hexagonal Ni3AlTe2 (P63/mmc) | r2SCAN+rVV10 | shear modulus 31 GPa | Young's modulus 78 GPa
cubic MnFeNi6 (Fm-3m) | r²SCAN | shear modulus 106 GPa | Young's modulus 271 GPa
CdZn7Se8 (F-43m) | r²SCAN | shear modulus 27 GPa | Young's modulus 71 GPa
β-LiGaO2 | r²SCAN | shear modulus 50 GPa | Young's modulus 129 GPa
Zr2CN (Fd-3m) | PBEsol | shear modulus 180 GPa | Young's modulus 437 GPa
triclinic Cu4Si2SeS5 (P1) | r²SCAN | shear modulus 38 GPa | Young's modulus 98 GPa
Cu5HgSn2Te4Se4 (P-42m) | r²SCAN | shear modulus 21 GPa | Young's modulus 55 GPa
Mn3Fe (Pmmm) | r²SCAN | shear modulus 55 GPa | Young's modulus 136 GPa
tetragonal BaTiHO2 (P4/mmm) | r²SCAN | shear modulus 82 GPa | Young's modulus 203 GPa
trigonal AgCrP2S6 (P312) | r²SCAN | shear modulus 19 GPa | Young's modulus 51 GPa
orthorhombic RbBaSb (Pnma) | r²SCAN | shear modulus 8 GPa | Young's modulus 21 GPa
orthorhombic TiGe7O16 (Fmmm) | r²SCAN | shear modulus 143 GPa | Young's modulus 361 GPa
orthorhombic MgFeRhO4 (Imma) | r2SCAN+U | shear modulus 72 GPa | Young's modulus 191 GPa
monoclinic Sr2Mg2As3 (C2/m) | r2SCAN+rVV10 | shear modulus 36 GPa | Young's modulus 87 GPa
Co3Ni2Pt3Cu (C2) | r²SCAN | shear modulus 82 GPa | Young's modulus 217 GPa
rhombohedral Ba2Ta5Nb10O32 (R3) | r²SCAN | shear modulus 72 GPa | Young's modulus 186 GPa